Simulation summary

Crystal  Space group  System  Functional  Remark  Result
clean Ni(111)  -  ordered monolayer of the phosphonic acid C8H19O3P (R-PO(OH)2 → RPO3* + H2, R = octyl), 3.21 molecules/nm², 1 per cell  rev-vdW-DF2  not checked against measurements  grafting energy per molecule from the vapour onto the ungrafted surface (favourable when negative) -1.34 eV; SAM formation energy per area vs the unfunctionalized surface and gas-phase precursor (favorable when negative) -4.3 eV/nm²; work function Φ of the uncoated substrate 5.36 eV
4H-SiC  P63mc  Mg on Si's site next to interstitial F, on the quasi-cubic site of Si, net spin 2 μB at charge +1 and 1 μB at charge 0  HISS  the spin is unsure; such values missed their lab check  PL FWHM (0 K, electron capture, initial charge +1) 0.37 eV
quartz (SiO₂)  P3₂21, trigonal  substitutional Mg on the Si site next to interstitial Li, global-minimum configuration found for each charge state  HSE06  the supercell may bias an open shell's anisotropy; not checked against measurements  ΔEf (q = 0) at a hydrostatic volume change ΔV/V0 = -1.5% 77 meV; ΔEf (q = 0) at a hydrostatic volume change ΔV/V0 = +1.5% -75 meV; change in defect formation energy at -2% biaxial strain in the (001) plane for charge state 0 220 meV; change in defect formation energy at +2% biaxial strain in the (001) plane for charge state 0 -259 meV; E_form(ε = -1%) − E_form(ε = 0), uniaxial σ ∥ [100], q = 0, lowest-energy orientation 8 meV; E_form(ε = +1%) − E_form(ε = 0), uniaxial σ ∥ [100], q = 0, lowest-energy orientation -86 meV
bond scission of adsorbed CH₂C(O)CHCHCHCH that gives CH₂C(O)CHCHCHC* and H* on platinum (111)  -  -  rev-vdW-DF2  not checked against measurements  reaction energy with each species adsorbed separately 0.13 eV
amorphous In-Ga-Zn oxide (In:Ga:Zn = 1:4:1)  -  In atom (bonded to 6 O; 3.50 Å from the defect) at interstitial H (charge -1; as H on metal; nearest metals In at 1.7 Å, Ga at 2.6 Å, In at 2.7 Å, Ga at 2.8 Å and Zn at 2.8 Å)  r2SCAN  not checked against measurements; a learned potential made the glass; usually not the lowest form at this charge; without the cell's charged background, about 0.2 eV higher per unit of positive charge; with the core hole its sign may differ  initial-state In 1s core-level shift (CLS) from the mean In binding energy in the defect-free film -0.27 eV; initial-state ΔBE(In 1s) vs. the same atom without the defect 0.03 eV
Si(100)-(2×1) with F-saturated dimers (1 F on each dimer Si)  -  one impact of a neutral 50 eV Ar atom, incident at 75° from the normal, on a line that passes 0.63 Å from F 1.5 Å above the top and 1.83 Å from F 1.5 Å above the top, slab at 0 K, at the moment of the greatest force on the projectile  r2SCAN+rVV10 on r2SCAN geometries  not checked against measurements; one trajectory, not a mean  potential energy relative to the slab at rest and the projectile at infinity 13.52 eV
amorphous gallium zinc oxide with an atomic Ga:Zn ratio of 1:5  -  O atom (bonded to 4 Zn; 3.04 Å from the defect) at interstitial H (charge -1; as H on metal; nearest metals Zn at 1.6 Å, Zn at 1.7 Å, Zn at 2.4 Å, Zn at 2.4 Å and Zn at 3.0 Å)  LAK on r2SCAN geometries  such values missed their lab check; a learned potential made the glass; usually not the lowest form at this charge  C_Q(¹⁷O) -2.98 MHz
clean Rh(111)  -  band of the in-plane vibration of H bonded to three Rh (the higher in wavenumber of 2 such; one mode per cell) at the reacting site before the step Me* + H* → CH4 (earlier: CH4 dissociates at a bond to H), in-plane cell area of 1.0 nm²  rev-vdW-DF2  not checked against measurements  IR intensity per cell from the dynamic dipole normal to the surface 0.0 km/mol
amorphous multicomponent oxide with In, Ga and Zn cations in a mole ratio of 2:1:1  -  O atom (bonded to 2 In and 1 Ga; 2.85 Å from the defect) at an O vacancy (charge 0; the missing O was bonded to 1 In, 2 Ga and 1 Zn; nearest metals Ga at 1.6 Å, Ga at 1.6 Å, In at 2.2 Å, Zn at 2.4 Å and In at 3.7 Å)  LAK on r2SCAN geometries  such values missed their lab check; a learned potential made the glass  C_Q(¹⁷O) 4.08 MHz
SiH(SiH₃)₂-SiH₃ + H₂O₂ + H₃O⁺ in water, oxidation at the Si-Si bond (cluster model of silicon)  -  1 mol dm⁻³ preassociated etchant, 3 further water molecules treated explicitly, oxidation in one elementary step  PBE0-D3(BJ)/SMD//B3LYP-D4  this method missed its lab check  log10 of the Eyring rate constant per bond (s⁻¹) at 25 °C and 1 M preassociated etchant -9.5
clean Ru(0001)  -  band of the C-H stretch of CH bonded to two C and Ru (the lower in wavenumber of 2 such; 4 modes per cell) at the reacting site after the step RuCp2 → Ru(C5H5)* + C5H5*, in-plane cell area of 1.0 nm²  r2SCAN+rVV10  not checked against measurements; the product may have lower forms  IR intensity per cell from the dynamic dipole normal to the surface 1.3 km/mol
monoclinic ZrO₂  P2₁/c, monoclinic  substitutional F on the O site next to substitutional Y on the Zr site, charge +1, spin 1/2, on the O site with 3 Zr at a mean 2.09 Å, about C1 symmetry, nucleus: Zr with 7 O at 2.06 to 2.27 Å, 4.3 Å from the atom with the most spin  PBEsol on HSE06 geometries  the isotropic part lacks core polarization  b(⁹¹Zr) (axial hf coupling, A∥ = a + 2b) -0.45 MHz